{"formula": "Sc5Pd2Pt5", "sg": "No. 12", "xc": "r2SCAN", "zz component of the Pd electric-field-gradient tensor in its principal axis system [×10²¹ V/m²]": -4.34, "asymmetry parameter of the electric field gradient at Pd": 0.27, "magnitude of the Pd quadrupole coupling constant [MHz]": 69.3, "highest Pd NQR frequency [MHz]": 20.5}
{"formula": "MgNb5O8", "sg": "No. 83", "xc": "r2SCAN", "N(EF) [per eV per atom]": 0.13}